Calculated properties

Compound, Space group, Case, Method, Remark, Effective mass of electrons [m0]
CsHgAlF6, #149, -, r²SCAN, -, 0.86
perovskite MgGeO3, #62, -, r²SCAN, -, 0.40
BiN2F5, Immm, -, TASK, -, 1.76
Cd3Bi2S2Cl8, #12, -, rev-vdW-DF2+U, -, 0.74
BiTlF6, #148, -, TM, -, 0.68
andalusite (Al2SiO5), -, +3.6% shear deformation between [100] and [001], GGA-PBEsol, doubtful: the differences between the cells may be largely numerical noise or rounding, 0.44
CdGa2O4 spinel, -, P = 4 GPa, MN12-SX, -, 0.27
CsRbAgBi, #40, -, MS0, -, 0.21
Si2CN4, #41, "ε_biax = -4.5% in the (010) plane, all other strains zero", r²SCAN, -, 0.72
HfSnS2Se2, P-3m1, -, r2SCAN+rVV10, -, 0.42
BaZrN2, #129, "+3% strain along [001], no Poisson relaxation", GGA-PBEsol, -, 0.27
LiAg2Cl3, #65, -, r²SCAN, -, 0.32